DFT results

1. HfO2 [Pca2_1], Hf-site Ti paired with Hf-site Zr, +1 charge state, S = 1/2, symmetry close to C1: DD-PBE0 on HSE06 geometries (remark: a lower, rearranged state exists; the electron may be partly the host's own) integrated spin density summed over all Hf sites -0.02 electrons, integrated spin density summed over all O sites 1.05 electrons, integrated spin density summed over all Ti sites -0.04 electrons, integrated spin density summed over all Zr sites 0.00 electrons
2. HfZrO4 [Pc], La on Hf's site next to Ta on Hf's site, polar orthorhombic phase, Hf and Zr in alternate (001) planes, charge -1, spin 1/2, about C1 symmetry: HSE integrated spin density summed over all Hf sites 0.01 electrons, integrated spin density summed over all La sites 0.01 electrons, integrated spin density summed over all O sites 0.24 electrons, integrated spin density summed over all Ta sites 0.68 electrons, integrated spin density summed over all Zr sites 0.07 electrons
3. α-quartz SiO2 [P3221], Hf on Si's site next to Sn on Si's site, charge -1, spin 1/2, about C1 symmetry: DD-PBE0 on HSE06 geometries (remark: a lower, rearranged state exists) integrated spin density summed over all Hf sites 0.00 electrons, integrated spin density summed over all O sites 0.51 electrons, integrated spin density summed over all Si sites 0.01 electrons, integrated spin density summed over all Sn sites 0.48 electrons
4. hexagonal La2O3, La-site Hf paired with an O vacancy, defect charge 0, S = 1/2, O position (4 × La, d_avg = 2.39 Å), ~Cs point symmetry: PBEsol on HSE06 geometries (remark: this charge is never the stable one) integrated spin density summed over all Hf sites 0.10 electrons, integrated spin density summed over all La sites 0.54 electrons, integrated spin density summed over all O sites 0.36 electrons
5. HfSiO4 [I4_1/amd], Si-site P paired with an O vacancy, q = 0, S = 1/2, approximate Cs symmetry: PBEsol on HSE06 geometries (remark: this charge is never the stable one) integrated spin density summed over all Hf sites 0.56 electrons, integrated spin density summed over all O sites 0.28 electrons, integrated spin density summed over all P sites 0.14 electrons, integrated spin density summed over all Si sites 0.02 electrons
6. monoclinic ZrO2, Zr-site Hf paired with an O self-interstitial, -1 charge state, S = 1/2, symmetry close to C1: PBEsol on HSE06 geometries (remark: this charge is never the stable one) integrated spin density summed over all Hf sites 0.00 electrons, integrated spin density summed over all O sites 1.03 electrons, integrated spin density summed over all Zr sites -0.02 electrons
7. cubic Y2O3, Y-site Hf paired with an O self-interstitial, S = 1/2 center of charge 0 and roughly C1 symmetry, on the Y site coordinated by 6 O at 2.28 Å on average: HSE (remark: this charge is never the stable one) integrated spin density summed over all Hf sites -0.01 electrons, integrated spin density summed over all O sites 1.01 electrons, integrated spin density summed over all Y sites 0.00 electrons